r2SCAN with HSE06's shift predicts that amorphous 62ZrO$_2$-38TiO$_2$ (mol%) (remark: a learned potential made the glass) has a computed Tauc-plot optical bandgap of 4.30 eV and a refractive index (633 nm) of 2.278.